rhodium aluminide [Pm-3m], shear plane (112), shear direction [-1-11], remaining stresses zero by DFT (r2SCAN) -> ρv² of the slowest elastic wave under 28% shear strain 26.3 GPa
gallium mononitride, hydrogen at an interstitial site (Hᵢ), defects of charge -1, no scattering by free electrons or holes, mean over crystal directions by r²SCAN + T-matrix and Boltzmann transport (remark: this method missed its lab check on dopants that give free carriers; the defect's scattering is probably a little low) -> κ_L at 300 K with 1 × 10¹⁷ defects/cm³ 240 W/m·K, lattice thermal conductivity at 300 K for a defect concentration of 1 × 10¹⁸ cm⁻³ 239 W/m·K, phononic thermal conductivity at 300 K with 1 × 10¹⁹ defects per cubic centimetre 225 W/m·K, lattice thermal conductivity (LTC) with 1 × 10^20 defects/cm^3 at T = 300 K 158 W/m·K, lattice thermal conductivity at 300 K for a defect concentration of 1 × 10²¹ cm⁻³ 65.3 W/m·K
nitrogen substituting for oxygen in amorphous InGaZnO₄, fourfold-coordinated O site, originally 1.85 Å from Ga, 2.05 Å from Zn, 2.16 and 2.55 Å from two In by DFT (r2SCAN) (remark: a learned potential made the glass; not checked against measurements, and a related check on crystals missed; the RPA puts such levels lower in energy; one site in one model) -> (1−/1+) thermodynamic transition level below the conduction band edge 0.66 eV
a-InGaZnO (In:Ga:Zn = 1:2:1), Ga atom (bonded to 4 O; 3.58 Å from the defect) at an O vacancy holding two H (charge 0; as two H on metals; the missing O was bonded to 1 Ga and 3 Zn; nearest metals Zn at 1.7 Å, Zn at 1.9 Å, Zn at 1.9 Å, Ga at 2.4 Å and In at 3.5 Å) by LAK on r²SCAN geometries (remark: such values missed their lab check; a learned potential made the glass; includes a lasting rearrangement of the glass) -> ⁷¹Ga C_Q 15.4 MHz
amorphous SiOₓ with x = 1.5 (modelled as Si44O66), reaction Si-O + H2O → Si-OH + H-O of one molecule with one Si-O bond, at one 1.63 Å bond picked as typical, with the attacked Si bonded to 4 O, and the leaving O to 2 Si at an angle of 156° to the bond, in the product by r²SCAN+rVV10 (remark: the glass is a bond-switching model) -> Si–O distance (attacked atom to leaving atom) 3.10 Å, Si–O_mol distance at the attacked Si 1.63 Å, distance d(O–H) between the molecule's O and the H being transferred 2.22 Å, separation between the departing oxygen and the hydrogen being transferred 0.97 Å
the gas-phase reaction SnH3Me → SnH2 + CH4 by ωB97M-V//PBE0-D3(BJ) (remark: not checked against measurements) -> single-step barrier height in enthalpy at 298 K 239.5 kJ mol⁻¹, single-step barrier height in Gibbs free energy at 298 K and 1 bar 236 kJ mol⁻¹, single-step barrier height in Gibbs free energy at 500 K and 1 bar 233 kJ mol⁻¹, single-step barrier height in Gibbs free energy at 700 K and 1 bar 232 kJ mol⁻¹
a-Ga₂O₃, Ga atom (bonded to 5 O; 3.52 Å from the defect) at an O vacancy holding one H (charge -1; as H on metal; the missing O was bonded to 3 Ga; nearest metals Ga at 1.7 Å, Ga at 1.9 Å, Ga at 2.2 Å, Ga at 2.7 Å and Ga at 3.2 Å) by HSE06 on r²SCAN geometries (remark: such values missed their lab check; a learned potential made the glass; metals trap two of the electrons, and in HSE06 such forms are almost never as stable as charge +1) -> ⁷¹Ga C_Q -19.4 MHz
the gas-phase reaction HfCl4(PMe3) → HfCl4 + PMe3 by ωB97M-V//PBE0-D3(BJ) (remark: not checked against measurements) -> bond dissociation enthalpy at 298 K 98.9 kJ mol⁻¹, G(products) − G(reactants) at 298 K and 1 bar 52 kJ mol⁻¹, G(products) − G(reactants) at 500 K and 1 bar 18 kJ mol⁻¹, G(products) − G(reactants) at 700 K and 1 bar -16 kJ mol⁻¹
the gas-phase ion-pair formation e⁻ + C3H8 → nPr⁺ (rearranged) + H⁻ + e⁻, parent molecule: propane by B2GP-PLYP-D3(BJ)//ωB97X-D3(BJ) (remark: not checked against measurements) -> thermochemical threshold E_th(0 K) 10.88 eV
surface step RhCl(PF₃)₂* + Al* → Rh(PF₃)₂* + AlCl* on the (111) face of rhodium by RPBE//rev-vdW-DF2 (remark: this method puts whole depositions too far uphill) -> energy of reaction with all species adsorbed separately -1.29 eV
Na–Pd pair (neutral atoms, isolated), lowest state found, E(AB) − E(A) − E(B) by scalar-relativistic r²SCAN (remark: not checked against measurements) -> pair interaction energy at an interatomic distance of 1.8 Å 1.399 eV, pair interaction energy at an interatomic distance of 2 Å -0.191 eV, pair interaction energy at an interatomic distance of 2.2 Å -0.948 eV
methylated amorphous SiO₂ with 2.8 Si-CH₃/nm² and 1.4 OH/nm² (model of SiOCH), MoO2Cl2 adsorbed on a full inhibitor layer of butylphosphonic acid (bound by BuPO3H2 + OH* → PC4H10O3* + H2O; 0.7 per nm²), 1.45 nm² periodic slab model by r²SCAN+rVV10 (remark: one patch of a glass that a learned potential made; the slab may have a lower form) -> d_min(Cl_molecule–H_inhibitor) 2.15 Å, d_min(Mo_molecule–O_inhibitor) 2.13 Å, Mo height of the precursor above the pristine layer's top heavy atom 1.0 Å, net Bader charge of the adsorbed molecule -0.12 e